formula & case & method & remark & result \\
\hline
amorphous indium gallium zinc oxide with an atomic ratio of In:Ga:Zn = 4:2:3 & O atom (neighbours Ga at 1.97 Å (which has 6 O), In at 2.09 Å (4 O), In at 2.09 Å (5 O); 3.55 Å from the defect) at an O vacancy holding one H (charge -1; as H on metal; the missing O was bonded to 1 In, 1 Ga and 2 Zn; nearest metals Ga at 1.7 Å, Zn at 1.9 Å, Zn at 1.9 Å, In at 2.6 Å and Ga at 3.2 Å) & HSE06 on r2SCAN geometries & such values missed their lab check; a learned potential made the glass; metals trap two of the electrons, and in HSE06 such forms are almost never as stable as charge +1 & ¹⁷O NMR quadrupolar coupling parameter C_Q 5.74 MHz; η (EFG) 0.51 \\
amorphous In-Ga oxide (In:Ga = 1:2) & O atom (bonded to 3 In at 2.03 to 2.20 Å), defect-free, quenched sample 7 & LAK on r2SCAN geometries & such values missed their lab check; a learned potential made the glass & ¹⁷O NMR quadrupolar coupling parameter C_Q 5.23 MHz \\
In-Zn-O in the amorphous phase (In:Zn at. ratio 1:2) & O atom (bonded to 3 In and 1 Zn at 2.03 to 2.24 Å), quenched structure 3, no defects & LAK on r2SCAN geometries & such values missed their lab check; a learned potential made the glass & ¹⁷O NMR quadrupolar coupling parameter C_Q -2.40 MHz \\
non-crystalline In$_2$O$_3$ & O atom (of a hydroxyl; neighbours In at 2.16 Å (which has 6 O), In at 2.28 Å (5 O), In at 2.40 Å (6 O); H at 1.028 Å; 1.03 Å from the defect) at interstitial H (charge -1; as a hydroxyl; nearest metals In at 2.3 Å, In at 2.7 Å, In at 2.7 Å, In at 2.8 Å and In at 3.1 Å) & r2SCAN & such values missed their lab check; a learned potential made the glass; it may ionize in a larger cell; metals trap two of the electrons, and in HSE06 such forms are almost never as stable as charge +1; includes a lasting rearrangement of the glass; the sign means little, as η is near 1 & ¹⁷O NMR quadrupolar coupling parameter C_Q 2.62 MHz; η (EFG) 0.90 \\
amorphous Ga-Zn oxide (Ga:Zn = 2:1) & O atom (bonded to 1 Ga and 2 Zn; 3.18 Å from the defect) at an O vacancy holding one H (charge +1; as H on metal; the missing O was bonded to 2 Ga and 1 Zn; nearest metals Ga at 1.6 Å, Zn at 1.9 Å, Ga at 2.1 Å, Zn at 3.4 Å and Zn at 3.7 Å) & HSE06 on r2SCAN geometries & such values missed their lab check; a learned potential made the glass & ¹⁷O NMR quadrupolar coupling parameter C_Q 3.50 MHz \\
In-Ga-O in the amorphous phase (In:Ga at. ratio 3:1) & O atom (bonded to 2 In and 1 Ga; 2.62 Å from the defect) at interstitial H (charge +1; as a hydroxyl; nearest metals Ga at 2.5 Å, In at 2.5 Å, Ga at 2.7 Å, In at 2.7 Å and Ga at 3.0 Å) & r2SCAN & such values missed their lab check; a learned potential made the glass; includes a lasting rearrangement of the glass & ¹⁷O NMR quadrupolar coupling parameter C_Q 4.12 MHz; η (EFG) 0.65 \\
amorphous indium gallium zinc oxide with an atomic ratio of In:Ga:Zn = 2:3:1 & O atom (bonded to 1 In, 1 Ga and 2 Zn; 2.39 Å from the defect) at interstitial H (charge +1; as a hydroxyl; nearest metals Zn at 2.5 Å, In at 2.7 Å, Zn at 2.7 Å, In at 2.8 Å and Ga at 3.1 Å) & LAK on r2SCAN geometries & such values missed their lab check; a learned potential made the glass; includes a lasting rearrangement of the glass & ¹⁷O NMR quadrupolar coupling parameter C_Q -2.91 MHz \\
amorphous indium gallium zinc oxide with an atomic ratio of In:Ga:Zn = 2:1:2 & O atom (bonded to 2 In, 1 Ga and 1 Zn at 1.86 to 2.20 Å), quenched structure 5, no defects & LAK on r2SCAN geometries & such values missed their lab check; a learned potential made the glass & ¹⁷O NMR quadrupolar coupling parameter C_Q -1.54 MHz \\